According to r²SCAN, intermetallic Y8CuAl2 in #12 has a number of 4d electrons per yttrium atom in filled states of 2.1, an occupied Y 4d band centre relative to EF of -1.21 eV, a number of 3d electrons per copper atom in filled states of 9.7, an occupied Cu 3d band centre relative to EF of -3.18 eV, a number of 3p electrons per aluminum atom in filled states of 2.5 and an occupied Al 3p band centre relative to EF of -1.64 eV. According to r2SCAN+rVV10, lanthanum iridium iodide (LaIrI) in #164 has an I NQCC (absolute value) of 49.7 MHz and a highest-frequency I NQR line of 14.9 MHz. At the r2SCAN+rVV10 level, potassium silver cadmium chloride (KAgCd2Cl6) in #15 shows a ΔE_hull of 105 meV/atom, an E_coh of 2.83 eV atom⁻¹ and a density of 3.42 g cm⁻³. According to r²SCAN, FeMoO4F in P4/nmm has a mean Fe spin moment together with the spin it induces in its surroundings of 4.92 Bohr magnetons.